{"formula": "Bi2GeMnS6", "sg": "R3", "xc": "DFT (PBEsol)", "remark": "not the ground state", "max. atomic spin moment ms [μB]": 2.717}
{"formula": "Ca5P2Sb", "sg": "Fmmm", "case": "bismuth-for-phosphorus substitution (BiP), 1 out of 8", "xc": "DFT-LDA", "substitution energy [eV]": 1.14}
{"formula": "LaNiO3", "sg": "R-3c", "xc": "HSE06 hybrid DFT", "electronic density of states near the Fermi level (within about 0.4 eV) [states/eV per atom]": 0.211}
{"formula": "O3TiV", "sg": "R-3", "xc": "LC-ωPBE", "calculated widest DOS gap near the Fermi level EF [eV]": 7.530, "calculated E_gap (HOMO-LUMO) [eV]": 7.530, "max. atomic spin moment ms [μB]": 2.364}
{"formula": "Hf2N8Ti5Zr", "sg": "R3m", "xc": "DFT-LDA", "remark": "doubtful: it includes the strain energy of another functional's geometry", "heat of formation [eV/atom]": -2.14}
{"formula": "AlCuNiZn", "sg": "F-43m", "case": "(110)-oriented surface, d_slab = 8.2 Å", "xc": "DFT (PBEsol)", "surface energy σ [J m-2]": 1.57}
{"formula": "Cu2F2H3KO8P2", "sg": "C2/m", "case": "neutral oxygen-site vacancy (VO) (site 2 of 3), 36-atom supercell", "xc": "r2SCAN+D3(BJ)", "total magnetic moment per cell [μB]": 4, "max. atomic spin moment ms [μB]": 0.732}
{"formula": "TiCuAgF8", "sg": "P3m1", "xc": "DFT (PBEsol)", "remark": "doubtful", "cell volume per atom [Å³/atom]": 12.8}
{"formula": "In4AlPAs4", "sg": "I-4m2", "case": "(100) surface, 4.2 Å film", "xc": "DFT (PBEsol)", "electron affinity [eV]": 3.68}
{"formula": "AsGa2In5P6", "sg": "P1", "case": "neutral gallium-site vacancy (VGa) (next to 2 As and 2 P), 28-site supercell, all Δμ = 0 relative to the elemental phases", "xc": "r2SCAN+rVV10", "defect formation enthalpy ΔHf [eV]": 4.16}
{"formula": "La3NiPt8", "sg": "R-3m", "case": "yttrium-for-lanthanum substitution (YLa) (20-fold site), 1 out of 12", "xc": "PET-OMAD-S (machine-learned potential)", "substitution energy [eV]": 0.13}
{"formula": "Ga2PdRu", "sg": "Fm-3m", "case": "(110)-oriented surface, d_slab = 8.5 Å", "xc": "r2SCAN+SOC", "electronic density of states near the Fermi level (within about 0.2 eV) [states/eV per atom]": 0.468}
{"formula": "BrN3Pb", "sg": "Pnma", "xc": "PET-MAD-S 1.6 (machine-learned potential)", "heat of formation [eV/atom]": -0.11}
{"formula": "CdPb2S2Se", "sg": "I4/mmm", "case": "gallium-for-lead substitution (GaPb), 1 out of 10", "xc": "DFT-LDA", "remark": "doubtful: it includes the strain energy of another functional's geometry", "substitution energy [eV]": 0.57}
{"formula": "Ba6IrPt2", "sg": "R-3", "xc": "r2SCAN+SOC", "electronic density of states near the Fermi level (within about 0.4 eV) [states/eV per atom]": 0.641}
{"formula": "Ni6PdPt2", "sg": "P42/mnm", "xc": "EAM (force field)", "second-order elastic constant C44 [GPa]": 89.51, "Poisson's ratio (Voigt–Reuss–Hill average)": 0.357, "speed of sound (longitudinal, polycrystalline) [km/s]": 4.631, "shear sound speed (polycrystalline) [km/s]": 2.184, "Debye temperature from elastic constants [K]": 320.0}
{"formula": "chalcopyrite ZnSnP2", "sg": "I-42d", "experimental value": "band gap 1.66 eV (298 K, direct)", "xc": "DFT-LDA", "calculated widest DOS gap near the Fermi level EF [eV]": 0.824, "calculated E_gap (HOMO-LUMO) [eV]": 0.824}
{"formula": "TaRhCoZn", "sg": "I-4m2", "case": "(100) surface, 4.0 Å film", "xc": "r2SCAN meta-GGA", "surface energy σ [J m-2]": 2.35}
{"formula": "HfMnRhTi", "sg": "P4mm", "case": "(110)-oriented surface, d_slab = 8.7 Å", "xc": "r2SCAN+rVV10", "remark": "doubtful", "net magnetization [Bohr magnetons per atom]": 0.32}
{"formula": "ScTi3", "sg": "P63/mmc", "case": "lutetium-for-scandium substitution (LuSc), 1 out of 6", "xc": "HSEsol", "electronic density of states near the Fermi level (within about 0.4 eV) [states/eV per atom]": 0.694}
{"formula": "AlAu2", "case": "(110)-oriented film, about 10 Å thick, with mercury in place of the outermost gold", "xc": "DFT-LDA", "remark": "doubtful", "electronic density of states near the Fermi level (within about 0.2 eV) [states/eV per atom]": 0.258}
{"formula": "strontium zincate", "sg": "Pnma", "case": "(100)-oriented surface, d_slab = 5.8 Å", "xc": "rigid-ion Morse (force field)", "remark": "doubtful: the cells may differ in a second way, such as a distortion that only some of them made, so their differences needn't come from the stated change", "surface energy σ [J m-2]": 1.28}
{"formula": "monoclinic lanthanum monosilicate", "case": "niobium-for-silicon substitution (NbSi), 1 out of 4", "experimental value": "La2SiO5 (P21/c): optical gap 4.94 eV (undoped, indirect Tauc plot, diffuse reflectance)", "xc": "DSH", "remark": "doubtful", "calculated widest DOS gap near the Fermi level EF [eV]": 3.309}
{"formula": "PtSe4", "sg": "P21/c", "case": "freestanding sheet, 2-layer slab", "xc": "rVV10", "electronic density of states near the Fermi level (within about 0.2 eV) [states/eV per atom]": 0.365}